Computed values

We ran r2SCAN meta-GGA on the Sc_Hf–C_O center in ordered Hf0.5Zr0.5O2 (space group Pc, monoclinic) (polar orthorhombic phase, alternating Hf/Zr (001) layers, charge state -1, O site coordinated by 2 Hf (2.04–2.13 Å) and 1 Zr (2.17 Å)) (remark: such values missed their lab check) and found that its initial-state O 1s binding-energy shift from the perfect crystal (one atom 3.5 Å from the defect's centre) is -0.28 eV, its initial-state O 1s binding-energy shift from the perfect crystal (one atom 3.6 Å from the defect's centre) is -0.10 eV, its initial-state O 1s binding-energy shift from the perfect crystal (one atom 3.8 Å from the defect's centre) is 0.14 eV, its initial-state O 1s binding-energy shift from the perfect crystal (one atom 4.1 Å from the defect's centre) is -0.26 eV and its initial-state O 1s binding-energy shift from the perfect crystal (one atom 5.1 Å from the defect's centre) is -0.40 eV. We ran r2SCAN meta-GGA on the V_O–Na_Mg center in cubic MgO (space group Fm-3m, cubic) (defect charge of +1) (remark: such values missed their lab check) and found that its initial-state O 1s binding-energy shift from the perfect crystal (mean over 4 atoms 2.4 Å from the defect's centre) is 0.09 eV, its initial-state O 1s binding-energy shift from the perfect crystal (mean over 4 atoms 3.1 Å from the defect's centre) is 0.70 eV, its initial-state O 1s binding-energy shift from the perfect crystal (one atom 3.2 Å from the defect's centre) is -0.20 eV and its initial-state O 1s binding-energy shift from the perfect crystal (mean over 4 atoms 3.7 Å from the defect's centre) is 0.70 eV. When the Nb_Hf–C_O center in baddeleyite-type HfO2 (+3 charge state, on the oxygen site with 3 hafnium neighbors between 2.04 and 2.14 Å) is calculated with r2SCAN meta-GGA (remark: such values missed their lab check), the initial-state O 1s binding-energy shift from the perfect crystal (one atom 3.4 Å from the defect's centre) is 0.51 eV, the initial-state O 1s binding-energy shift from the perfect crystal (one atom 3.8 Å from the defect's centre) is 0.56 eV, the initial-state O 1s binding-energy shift from the perfect crystal (one atom 3.9 Å from the defect's centre) is 0.45 eV, the initial-state O 1s binding-energy shift from the perfect crystal (one atom 4.1 Å from the defect's centre, the lower in value of 2 sorts there) is 0.66 eV and the initial-state O 1s binding-energy shift from the perfect crystal (one atom 4.1 Å from the defect's centre, the higher in value of 2 sorts there) is 0.88 eV. When the Hf_Zr–Cl_O center in baddeleyite (ZrO2) (+1 charge state, on the oxygen site with 3 zirconium neighbors between 2.05 and 2.16 Å) is calculated with r2SCAN meta-GGA (remark: such values missed their lab check), the initial-state O 1s binding-energy shift from the perfect crystal (one atom 2.2 Å from the defect's centre, the lower in value of 2 sorts there) is 0.02 eV, the initial-state O 1s binding-energy shift from the perfect crystal (one atom 2.2 Å from the defect's centre, the higher in value of 2 sorts there) is 0.20 eV, the initial-state O 1s binding-energy shift from the perfect crystal (one atom 2.3 Å from the defect's centre, the lower in value of 2 sorts there) is 0.11 eV, the initial-state O 1s binding-energy shift from the perfect crystal (one atom 2.3 Å from the defect's centre, the higher in value of 2 sorts there) is 0.28 eV, the initial-state O 1s binding-energy shift from the perfect crystal (one atom 2.9 Å from the defect's centre) is 0.30 eV and the initial-state O 1s binding-energy shift from the perfect crystal (one atom 3.2 Å from the defect's centre) is 0.50 eV. When B on Si's site next to Y on Hf's site in HfSiO4 (space group I41/amd) (charge 0) is calculated with r2SCAN meta-GGA (remark: such values missed their lab check), the initial-state O 1s binding-energy shift from the perfect crystal (one atom 1.0 Å from the defect's centre) is 2.79 eV, the initial-state O 1s binding-energy shift from the perfect crystal (mean over 2 atoms 2.3 Å from the defect's centre) is -0.28 eV, the initial-state O 1s binding-energy shift from the perfect crystal (one atom 2.5 Å from the defect's centre) is 2.80 eV, the initial-state O 1s binding-energy shift from the perfect crystal (mean over 2 atoms 2.6 Å from the defect's centre) is -0.08 eV, the initial-state Si 2p binding-energy shift from the perfect crystal (one atom 2.6 Å from the defect's centre) is -0.20 eV and the initial-state O 1s binding-energy shift from the perfect crystal (one atom 2.9 Å from the defect's centre) is -0.01 eV. When the Ca_Y–Al_Y center in cubic Y2O3 (-1 charge state, on the yttrium site with 6 oxygen neighbors between 2.25 and 2.33 Å) is calculated with r2SCAN meta-GGA (remark: such values missed their lab check), the initial-state O 1s binding-energy shift from the perfect crystal (one atom 1.1 Å from the defect's centre) is -0.43 eV, the initial-state O 1s binding-energy shift from the perfect crystal (one atom 2.7 Å from the defect's centre, the lower in value of 2 sorts there) is -0.49 eV, the initial-state O 1s binding-energy shift from the perfect crystal (mean over 2 atoms 2.7 Å from the defect's centre, the higher in value of 2 sorts there) is -0.06 eV, the initial-state O 1s binding-energy shift from the perfect crystal (one atom 3.0 Å from the defect's centre, the lower in value of 2 sorts there) is -0.54 eV, the initial-state O 1s binding-energy shift from the perfect crystal (one atom 3.0 Å from the defect's centre, the higher in value of 2 sorts there) is -0.45 eV and the initial-state O 1s binding-energy shift from the perfect crystal (one atom 3.3 Å from the defect's centre) is -0.72 eV. When Mg on Al's site next to N on O's site in alpha-Al2O3 (space group R-3c) (charge +2) is calculated with r2SCAN meta-GGA (remark: such values missed their lab check), the initial-state O 1s binding-energy shift from the perfect crystal (one atom 2.9 Å from the defect's centre) is 0.51 eV, the initial-state O 1s binding-energy shift from the perfect crystal (one atom 3.0 Å from the defect's centre) is 1.13 eV, the initial-state O 1s binding-energy shift from the perfect crystal (one atom 3.1 Å from the defect's centre) is 0.34 eV, the initial-state O 1s binding-energy shift from the perfect crystal (one atom 3.3 Å from the defect's centre) is 0.98 eV, the initial-state O 1s binding-energy shift from the perfect crystal (one atom 4.7 Å from the defect's centre) is 1.06 eV and the initial-state O 1s binding-energy shift from the perfect crystal (one atom 4.8 Å from the defect's centre) is 1.11 eV. When the H_i–Si_La center in A-type La2O3 (defect charge of +2) is calculated with r2SCAN meta-GGA (remark: such values missed their lab check), the initial-state O 1s binding-energy shift from the perfect crystal (mean over 2 atoms 3.7 Å from the defect's centre) is 0.19 eV.